DFT results

Eu<sub>3</sub>K<sub>9</sub>Si<sub>12</sub>O<sub>32</sub>F<sub>2</sub> (P-1); r2SCAN; magnetisation 0.079 T
CuK<sub>2</sub>Cs<sub>4</sub>Si<sub>2</sub>O<sub>8</sub> (P4<sub>2</sub>/mnm); r2SCAN; gap slope with pressure 7.7 meV/GPa; theoretical gap slope with log volume -0.32 eV; theoretical least direct gap slope with log volume -0.70 eV; log moment slope with log volume 0.03; hydrostatic bulk modulus 41.0 GPa
GaY<sub>5</sub>S<sub>9</sub> (P-1); r2SCAN+rVV10; elastic constant (C45) -2.5 GPa; elastic constant (C46) 1.7 GPa; elastic constant (C56) -0.9 GPa
HfScLa<sub>2</sub>P<sub>4</sub> (P2/m); r2SCAN; states at the Fermi level 0.22 per eV per atom
W<sub>2</sub>U<sub>2</sub>C<sub>3</sub> (C2/m); r2SCAN; electrons per atom (filled shells, U 6d) 2.7; electrons per atom (filled shells, U 5f) 2.8; band centre from the Fermi level (filled shells, U 5f) -0.92 eV; electrons per atom (filled shells, W 5d) 4.6; band centre from the Fermi level (filled shells, W 5d) -3.34 eV; electrons per atom (filled shells, C 2p) 3.0
ScHfZr14 (Amm2); r2SCAN; states at the Fermi level per eV per atom of its element (Sc 3d) 0.68; states at the Fermi level per eV per atom of its element (Hf 5d) 0.87; states at the Fermi level per eV per atom of its element (Zr 4d) 0.85
La4CuGa (P21/m); r2SCAN; volume 28.8 Å³/atom
ScMnO<sub>3</sub> (P2<sub>1</sub>/c); r2SCAN+U; shear modulus 71.3 GPa; Young's modulus 182 GPa; Poisson ratio 0.28; density 4.66 g/cm³; hydrostatic bulk modulus 120 GPa; universal anisotropy index 1.0; vs observed: ScMnO3 (P63cm): density 4350 kg/m³
Rh<sub>5</sub>CrTi<sub>6</sub> (Cmmm); r2SCAN; states at the Fermi level per eV per atom of its element (Ti 3d) 0.94; states at the Fermi level per eV per atom of its element (Cr 3d) 0.42; states at the Fermi level per eV per atom of its element (Rh 4d) 0.68
Sr3LaMg8 (R3m); r2SCAN; nearest neighbours (Mg–Mg) 3.14 Å; nearest neighbours (Sr–Mg) 3.68 Å; nearest neighbours (La–Mg) 3.70 Å
NaCd4As3 (R-3m); r2SCAN; formation energy -0.31 eV/atom
3R-copper indium oxide; HSE06; theoretical band gap 1.69 eV